Calculated properties

tetragonal Pd₄Ni [I4/mmm], (101) face, 8.1 Å thin film / DFT-r2SCAN / work function: 4.6 eV
CsCl-type TmCd [Pm3̄m] / DFT-PBEsol / density of electronic states g(E) within roughly 0.2 eV on either side of the Fermi level: 4.410 states/eV per atom / average band velocity magnitude at EF: 0.867 10⁵ m/s / spin polarization near EF: -86.46 % / maximum site-projected spin moment: 1.287 μ_B
monoclinic In₅AlAs₆ [Pm], Si on the In site (SiIn) (site 5 of 5), substitution level 1/10 / DFT (LDA) (remark: doubtful: it includes the strain energy of another functional's geometry) / substitutional energy: 1.0 eV
tetragonal Rh₄Ni [I4/m], neutral antisite Ni on the Rh sublattice (NiRh), supercell size: 30 atoms, chemical potential limit: Rh-rich / DFT-r2SCAN / formation enthalpy: 0.0 eV
hexagonal Ba₂SrCl₆ [P6̄2m], S on the Cl site (SCl) (12-fold site), substitution level 1/36 / AM05 (remark: doubtful: it includes the strain energy of another functional's geometry) / substitutional energy: 3.5 eV
monoclinic lanthanum orthoniobate, Ru on the Nb site (RuNb), substitution level 1/4 / DFT-PBEsol / substitutional energy: 7.6 eV
hexagonal Nb₄InGaB₂ [P6̄m2], Pb on the In site (PbIn), substitution level 1/4 / vdW-DF3-opt1 (remark: doubtful: it includes the strain energy of another functional's geometry) / substitutional energy: 0.2 eV
monoclinic AlGaGe₂Se₂ [P2/m] / r2SCAN+D3(BJ) (remark: doubtful) / electron band mass: 0.16 m0
monoclinic Hg₂Zn₃Se₃STe [Pm] / revPBE0 / theoretical band-gap energy: 1.4 eV
Ta2Co6B [Fm-3m], N substituting for B, 1 in 4 / DFT-r2SCAN / lattice parameter along the a axis: 7.353 Å / average distance from the impurity site to the 6 nearest atoms: 1.842 Å / lattice volume change on a per-atom basis: 0.125 %
rhombohedral Ag₃Al [R3̄m] / r2SCAN+rVV10 / theoretical band-gap energy: 0.0 eV
Au8InSn2 [C2/m], (100) surface, 22.1 Å film / vdW-DF3-opt1 / work function: 4.7 eV